First-principles data

According to r²SCAN+U+rVV10, As1 Cl6 K1 Ni1 in P312 has a Ni quadrupolar coupling magnitude of 1.23 MHz, a position of the highest-frequency peak in the nickel NQR spectrum of 0.615 MHz, an EFG V$_{zz}$ (As) of 0.29 ×10²¹ V/m², an arsenic electric field gradient (EFG) asymmetry parameter of 0.00, an As quadrupolar coupling magnitude of 2.17 MHz and a position of the highest-frequency peak in the arsenic NQR spectrum of 1.09 MHz.